First-principles data

Q: What does DFT-r2SCAN give for chalcopyrite silver gallium sulfide (I-42d, no. 122) (remark: doubtful: two programs disagree under PBEsol)?
A: The unit cell dimension c is 10.40 angstrom.
When it is measured, a = 5.755, c = 10.28 Å (chalcopyrite, 298 K).

Task: estimate the DFT-HSE06 result for Se on the Br site (Se_Br) (3-fold site) in Ba4Br5Sb (C2/m, no. 12) (1 in 15).
Answer: computed maximum gap around the Fermi energy 1.340 eV, computed energy gap between occupied and unoccupied states 0.860 eV, net magnetic moment of the simulation cell (spin only) 1 μ_B and maximum atom-resolved spin moment 0.284 μ_B

Q: What does DFT-PBEsol give for Cu2Nb(10-10) (P63/mmc, no. 194) (8.4 Å film)?
A: The DOS within ~0.2 eV of EF is 1.094 states/eV per atom.

Q: What does HISS give for a film with its surfaces parallel to the (010) planes of MgO4Os (about 13 Å thick ({110} on the underlying tetragonal axes), with Se for the outermost O) (remark: doubtful: the result may have an error that comes from the set-up or the analysis)?
A: The maximum atom-resolved spin moment is 0.966 μ_B.

Task: estimate the r²SCAN-L result for a neutral missing Zr atom (V_Zr) in SiTiZr (P31m, no. 157) (27-atom cell, from the pure elements) (remark: doubtful: it includes the strain energy of another functional's geometry).
Answer: defect formation enthalpy ΔHf 4.4 eV

Q: What does DFT-HSE06 give for CuMg4Zn(100) (I422, no. 97) (9.8 Å film) (remark: doubtful: it includes the strain energy of another functional's geometry)?
A: The surface energy per unit area is 1.0 J/m^2.

Task: estimate the SevenNet-l3i5 (machine-learned potential) result for beta-platinum dioxide(100) (Pnnm, no. 58) (6.7 Å film).
Answer: surface energy per unit area 1.3 J/m^2

Q: What does vdW-DF2 give for Ta8Zn(100) (I4/mmm, no. 139) (9.6 Å film)?
A: The DOS within ~0.2 eV of EF is 0.878 states/eV per atom.

Task: estimate the MACE-MPA-0 (machine-learned potential) result for Cs on the Ba site (Cs_Ba) in Ag3AuBa2Sn4 (C222, no. 21) (1 in 6).
Answer: substitution energy 1.8 eV

Q: What does PET-OMat-S (machine-learned potential) give for Ag substituting for Ni (4-fold site) in Ca2Ni3GaSi4 (C222) (1 in 9)?
A: The substitution energy is 0.7 eV.

Q: What does DFT-PBEsol give for a neutral missing Ti atom (V_Ti) in N4TaTi4 (I4/m, no. 87) (36-atom cell, from the pure elements)?
A: The defect formation enthalpy ΔHf is 4.0 eV.

Q: What does DFT-PBEsol give for BaO6RuSrTi (F-43m, no. 216)?
A: The polycrystalline longitudinal sound velocity is 7.133 km/s, the aggregate shear-wave velocity VS is 4.024 km/s and the Debye temperature (elastic) is 579.3 K.

Q: What does DFT (LDA) give for the (010) surface of AgHg2InS4 (Cm) (6.2 Å film) (remark: doubtful: it includes the strain energy of another functional's geometry)?
A: The surface energy per unit area is 0.5 J/m^2.

Task: estimate the DFT (LDA) result for L21 AlNi2Ta(110) (6.3 Å film) (remark: doubtful: it includes the strain energy of another functional's geometry).
Answer: surface energy per unit area 2.4 J/m^2

Q: What does PBEsol+DMFT give for CoNiRu6W8 (Cmmm, no. 65)?
A: The largest lasting magnetic moment of any d shell in the paramagnetic regime is 0.197 μ_B, the largest equal-time local magnetic moment of any d shell is 1.538 μ_B and the mass enhancement m*/m is 1.131.

Task: estimate the HLE16 result for S on the O site (S_O) in calcium scandate (I41/amd, no. 141) (1 in 16).
Answer: computed maximum gap around the Fermi energy 3.241 eV and computed energy gap between occupied and unoccupied states 3.241 eV

Task: estimate the DFT-r2SCAN result for HfZr2Fe4Co5 (P1).
Answer: magnetization M 1.2 μ_B/atom

Q: What does DFT-PBEsol give for a neutral missing N atom (V_N) (site 6 of 6) in Al5InN6 (P3m1, no. 156) (48-atom cell)?
A: The computed energy gap between occupied and unoccupied states is 0.000 eV.

Task: estimate the DFT-r2SCAN result for ScZrS3 (P-6c2).
Answer: volume per atom 22 Å³ per atom

Q: What does r²SCAN+D4 give for a neutral H interstitial in Cd5HgSSe5 (R3) (24-atom cell) (remark: doubtful: the moment doesn't fit the electron count, so bands are partly filled on this k-mesh)?
A: The computed maximum gap around the Fermi energy is 0.583 eV and the computed energy gap between occupied and unoccupied states is 0.000 eV.

Task: estimate the DFT-r2SCAN result for O3VZn(010) (Cmcm, no. 63) (15.2 Å film).
Answer: surface energy per unit area 0.8 J/m^2

Task: estimate the r²SCAN+rVV10 result for an atomically thin sheet of MnSbTe (P3m1, no. 156) (1 layer).
Answer: magnetization M 1.0 μ_B/atom

Task: estimate the DFT-r2SCAN result for Mg on the Bi site (Mg_Bi) in BiInNi2O6 (R3, no. 146) (1 in 4).
Answer: a-axis lattice constant 5.275 angstrom, unit cell dimension c 13.36 angstrom, mean distance between the dopant and its 6 nearest neighbours 2.150 angstrom and ΔV/V (per-atom volumes) -0.679 %

Q: What does PET-OMat-S (machine-learned potential) give for MgNiO3 (Pnma, no. 62)?
A: The volume per atom is 10 Å³ per atom.

Q: What does DFT-PBEsol give for Hf2Ru(110) (P4/mmm, no. 123) (9.1 Å film)?
A: The surface energy per unit area is 2.1 J/m^2.

Q: What does r²SCAN+rVV10 give for As2Ge2Te5 (P-3m1, no. 164)?
A: The computed maximum gap around the Fermi energy is 0.283 eV and the computed energy gap between occupied and unoccupied states is 0.283 eV.

Q: What does DFT-PBEsol give for AgMo3 (Cmmm, no. 65)?
A: The DOS within ~0.2 eV of EF is 0.665 states/eV per atom, the avg. Fermi velocity vF is 5.866 10⁵ m/s, the shear modulus (VRH average) is 50.61 GPa, the Young's modulus (Voigt–Reuss–Hill average) is 141.1 GPa, the Poisson's ratio (Hill) is 0.394 and the polycrystalline longitudinal sound velocity is 5.255 km/s.

Task: estimate the DFT-PBEsol result for a neutral missing O atom (Va_O) (next to 1 Nb) in NbO10VW2 (P4mm, no. 99) (28-atom cell, from the pure elements) (remark: doubtful).
Answer: defect formation enthalpy ΔHf 5.6 eV

Q: What does DFT-r2SCAN give for Cu on the Co site (Cu_Co) (site 1 of 3) in B4Co3Fe (Pm, no. 6) (1 in 12)?
A: The DOS within ~0.4 eV of EF is 0.369 states/eV per atom, the spin polarization near the Fermi level is -15.37 %, the net magnetic moment of the simulation cell (spin only) is 3.641 μ_B and the maximum atom-resolved spin moment is 1.623 μ_B.

Task: estimate the HLE16 result for Cu4Ge2Te3Se3 (P1).
Answer: hole eff. mass (directional harmonic avg.) 0.287 m_0 and median optical transition energy E_med 2.444 eV

Task: estimate the PBEsol+SOC result for BaSb2Th (R-3m, no. 166) (remark: doubtful: it includes the strain energy of another functional's geometry).
Answer: formation energy from the elements -1.0 eV per atom

Task: estimate the mBEEF result for neutral B at an interstitial site (B_i) in Al12RhRu (Amm2, no. 38) (28-atom cell).
Answer: DOS within ~0.4 eV of EF 0.301 states/eV per atom